DFT results

| formula | symmetry | case | functional | remark | result |
|---|---|---|---|---|---|
| AgAu5Si | No. 123 | - | HISS+SOC | - | calculated band gap 0.00 eV |
| SbGeSi6 | No. 146 | - | OFR2 | - | calculated band gap 0.00 eV |
| Ca6SnSe2S6 | Fm-3m | - | HSE | - | formation energy -1.90 eV/atom |
| TlHI2 | No. 140 | - | GGA-PBEsol | - | one-third of the trace of the high-frequency dielectric tensor 6.064; long-wavelength index of refraction (isotropic average) 2.463 |
| In2SrBa2As3P | No. 8 | - | GGA-PBEsol | - | polycrystalline transverse sound velocity 1.953 km s⁻¹; θD from the mean sound velocity 212.0 K |
| Zn3Sc2Ge | No. 166 | - | r²SCAN | - | out-of-plane (c-axis) ρλ product 15.68 10⁻¹⁶ Ω m² |
| LaAuZnGa2 | I-4m2 | on the lattice of LaCuZnGa2 | GGA-PBEsol | - | out-of-plane (c-axis) ρλ product 11.09 10⁻¹⁶ Ω m² |
| PtK2Se2 | No. 36 | - | LDA | - | calculated direct gap Eg,dir 1.316 eV |
| La2Y2PSbBi2 | P2/m | +2.4% biaxial strain in the (100) plane | r²SCAN | - | lowest optical phonon frequency at Γ (imaginary shown as negative) 51.87 1/cm |
| Bi2ZnMg2CaN6 | No. 1 | - | vdW-DF3-opt1 | doubtful: the gap is so narrow that the bands may be inverted | harmonic mean of the directional hole effective masses 0.962 mₑ |
| ordered Cd0.2Zn0.8Te | No. 156 | - | LDA | doubtful: it includes the strain energy of another functional's geometry | formation energy -0.35 eV/atom |
| Zn3HgSe2Te2 | No. 156 | uniaxially strained by +1.5% along [11-20] | Stillinger-Weber (force field) | without LO-TO splitting | highest phonon wavenumber at q = 0 (without LO–TO splitting) 315 1/cm |